First-principles data

yttrium at the (10-12)[1-210] symmetric tilt grain boundary in hcp ruthenium, 0.69 nm² per solute atom
functional: GGA-PBEsol
remark: the same calculation in r2SCAN missed its lab check
E_seg,min (from a bulk Ru substitutional site, negative if bound): -1.52 eV